DFT results

Calculations on a Zn atom (bonded to 4 O; 3.79 Å from the defect) at interstitial H (charge -1; as a hydroxyl; nearest metals Zn at 2.2 Å, Zn at 2.4 Å, Zn at 2.4 Å, In at 2.6 Å and Zn at 2.7 Å) in amorphous InZnO_x (In/Zn = 1/3) with r2SCAN (remark: such values missed their lab check; a learned potential made the glass; it may ionize in a larger cell; metals trap two of the electrons, and in HSE06 such forms are almost never as stable as charge +1; includes a lasting rearrangement of the glass) yield a quadrupole coupling C_Q of ⁶⁷Zn of 47.1 MHz and a field-gradient asymmetry η of 0.25. With r2SCAN, we obtain for a Zn atom (bonded to 4 O; 3.81 Å from the defect) at an O vacancy (charge 0; the missing O was bonded to 2 In and 2 Zn; nearest metals In at 1.4 Å, Zn at 1.8 Å, In at 2.4 Å, Zn at 2.8 Å and In at 3.8 Å) in amorphous-phase InGaZnO4 (remark: such values missed their lab check; a learned potential made the glass) a quadrupole coupling C_Q of ⁶⁷Zn of 36.1 MHz and a field-gradient asymmetry η of 0.23. With r²SCAN with semicore states, we obtain for a Zn atom (bonded to 5 O at 1.96 to 2.16 Å) in amorphous indium gallium zinc oxide with an atomic ratio of In:Ga:Zn = 1:3:6 (non-defective cell, melt-quench realization 2) (remark: such values missed their lab check; a learned potential made the glass; the sign means little, as η is near 1) a quadrupole coupling C_Q of ⁶⁷Zn of 4.2 MHz. With r2SCAN, we obtain for a Zn atom (bonded to 4 O; 3.04 Å from the defect) at interstitial H (charge -1; as a hydroxyl; nearest metals Zn at 2.0 Å, In at 2.4 Å, In at 2.7 Å, In at 2.7 Å and In at 3.0 Å) in amorphous InZnO_x (In/Zn = 1/1) (remark: such values missed their lab check; a learned potential made the glass; metals trap two of the electrons, and in HSE06 such forms are almost never as stable as charge +1) a quadrupole coupling C_Q of ⁶⁷Zn of 35.3 MHz and a field-gradient asymmetry η of 0.75. Calculations on a Zn atom (bonded to 4 O; 3.86 Å from the defect) at an O vacancy holding two H (charge 0; as two H on metals; the missing O was bonded to 1 In and 3 Zn; nearest metals Zn at 1.9 Å, Zn at 2.1 Å, Zn at 2.3 Å, In at 2.6 Å and Zn at 3.1 Å) in amorphous indium gallium zinc oxide with an atomic ratio of In:Ga:Zn = 1:1:4 with r2SCAN (remark: such values missed their lab check; a learned potential made the glass) yield a quadrupole coupling C_Q of ⁶⁷Zn of -23.8 MHz and a field-gradient asymmetry η of 0.83. Calculations on a Zn atom (bonded to 4 O; 2.84 Å from the defect) at interstitial H (charge -1; as H on metal; nearest metals Zn at 1.6 Å, Zn at 1.8 Å, Zn at 2.8 Å, Zn at 3.2 Å and Ga at 3.3 Å) in amorphous GaZnO_x (Ga/Zn = 1/2) with r2SCAN (remark: such values missed their lab check; a learned potential made the glass; usually not the lowest form at this charge; includes a lasting rearrangement of the glass) yield a quadrupole coupling C_Q of ⁶⁷Zn of 16.3 MHz and a field-gradient asymmetry η of 0.31. Calculations on a Zn atom (bonded to 5 O; 3.21 Å from the defect) at interstitial H (charge +1; as a hydroxyl; nearest metals Zn at 2.6 Å, In at 2.8 Å, Zn at 2.8 Å, In at 2.9 Å and Ga at 3.0 Å) in amorphous indium gallium zinc oxide with an atomic ratio of In:Ga:Zn = 5:1:3 with r2SCAN (remark: such values missed their lab check; a learned potential made the glass; includes a lasting rearrangement of the glass) yield a quadrupole coupling C_Q of ⁶⁷Zn of 16.2 MHz and a field-gradient asymmetry η of 0.36. With r2SCAN, we obtain for a Zn atom (bonded to 4 O; 2.54 Å from the defect) at an O vacancy (charge +2; the missing O was bonded to 2 In and 2 Zn; nearest metals In at 1.8 Å, Zn at 2.2 Å, Zn at 2.5 Å, In at 2.9 Å and Zn at 3.2 Å) in amorphous InZnO_x (In/Zn = 1/5) (remark: such values missed their lab check; a learned potential made the glass) a quadrupole coupling C_Q of ⁶⁷Zn of 28.2 MHz and a field-gradient asymmetry η of 0.13. With r²SCAN with semicore states, we obtain for a Zn atom (bonded to 4 O at 1.92 to 2.02 Å) in amorphous In-Ga-Zn oxide (In:Ga:Zn = 3:1:2) (defect-free, quenched sample 1) (remark: such values missed their lab check; a learned potential made the glass; the sign means little, as η is near 1) a quadrupole coupling C_Q of ⁶⁷Zn of -11.8 MHz. With r2SCAN, we obtain for a Zn atom (bonded to 4 O; 3.92 Å from the defect) at an O vacancy (charge +2; the missing O was bonded to 4 Zn; nearest metals Zn at 2.1 Å, Zn at 2.3 Å, Zn at 2.3 Å, Zn at 2.4 Å and Zn at 2.9 Å) in amorphous GaZnO_x (Ga/Zn = 1/5) (remark: such values missed their lab check; a learned potential made the glass; the sign means little, as η is near 1) a quadrupole coupling C_Q of ⁶⁷Zn of 15.0 MHz and a field-gradient asymmetry η of 0.94. With r²SCAN with semicore states, we obtain for a Zn atom (bonded to 4 O at 1.88 to 2.00 Å) in amorphous indium gallium zinc oxide with an atomic ratio of In:Ga:Zn = 1:1:2 (non-defective cell, melt-quench realization 3) (remark: such values missed their lab check; a learned potential made the glass) a quadrupole coupling C_Q of ⁶⁷Zn of -22.0 MHz. Calculations on a Zn atom (bonded to 4 O; 3.64 Å from the defect) at interstitial H (charge -1; as H on metal; nearest metals Ga at 1.5 Å, Zn at 2.5 Å, In at 2.5 Å, Ga at 3.0 Å and Zn at 3.4 Å) in amorphous indium gallium zinc oxide with an atomic ratio of In:Ga:Zn = 1:3:2 with HSE06 on r²SCAN geometries (remark: such values missed their lab check; a learned potential made the glass; usually not the lowest form at this charge) yield a quadrupole coupling C_Q of ⁶⁷Zn of 21.0 MHz.